IrSi, (100) film, about 8 Å thick by optB86b-vdW -> density of electronic states g(E) within roughly 0.2 eV on either side of the Fermi level 0.647 states/eV per atom
ZnAl6SiN8 (Pm), O substituting for N (site 1 of 6), 1 in 16 by PBE -> cell length a 5.065 Å, length of lattice vector b 6.313 Å, c 5.388 Å, average of the 4 shortest interatomic distances from the doping site 2.004 Å, atomic volume change ΔΩ/Ω_0 1.156 %
(10-10) α-Ta2C surface, film 8.0 angstroms in thickness by PET-OMat-S (machine-learned potential) -> specific surface energy 3.20 J/m2
romarchite (SnO), isolated sheet, 3 ML by LDA -> ionisation energy 4.34 eV [experiment: SnO (P4/nmm): ionisation energy = 4.65 eV (film, p-type, measured in air, photoelectron spectroscopy in air)]
Hf2S2SeTe (Pm), sheet, 1 layer by rev-vdW-DF2 -> work function 5.06 eV
(10-10) PtPdSi surface (P-62m), film 22.4 angstroms in thickness by PBE -> specific surface energy 1.52 J/m2
Nb4N5 (I4/m), (001) surface, 4.3 Å film by PBE -> mean NN distance 2.093 Å, film thickness t from the outermost nuclear positions 2.598 Å, smallest interatomic separation 2.077 Å
ZrNb3B8 (P6/mmm) by PET-OMat-S (machine-learned potential) -> average volume per atom 9.6 Å3/atom